Al-terminated Al$_3$Ta(110) with one Ta atom 4.0 Å below the surface replaced by Ru by RPBE on rescaled rev-vdW-DF2 geometries (remark: the same calculation in rev-vdW-DF2 missed its lab check on pure metals) => reaction energy ΔE for host + Ru(s) → Ru-substituted host + Ta(s) -0.03 eV
B(OH)$_2$-OSi(OH)$_3$ + H$_2$F$_3$⁻ reaction in water (B–O cleavage, borosilicate glass cluster model), 3 further explicit waters, etchant at 1 mol/L, associative path by PBE0-D3(BJ)/SMD//B3LYP-D4 (remark: this method missed its lab check; in ωB97M-V/SMD it lies below a neighboring minimum, so is no barrier from that side) => TS2 free energy referenced to the free reactants (H-transfer step, T = 25 °C) 20.4 kJ/mol
*Mo(OH) → *MoO + *H on Mo$_3$Si(110) (Si-terminated) by optB88-vdW//rev-vdW-DF2 (remark: the same calculation in rev-vdW-DF2 missed its lab check; the barrier may be too low, as DFT didn't follow the whole path) => barrier height from the adsorbed reactant to the transition state 1.42 eV
hydroxylated bixbyite Y2O3(111), with 3.1 bridging OH per nm², C atom (in C6H6N; bonded to H and 2 C; C-C 1.39 to 1.40 Å) of the adsorbed product of the step OH* + aniline → NHPh* + H2O, coverage 0.52 per nm² by PBEsol ΔSCF on r2SCAN+rVV10 geometries (remark: not checked against measurements; the product may have lower forms) => core-level C 1s binding-energy shift (relative to C bonded to H and 2 C in gaseous aniline, 1.39 and 1.40 Å from its heavy neighbours) -1.53 eV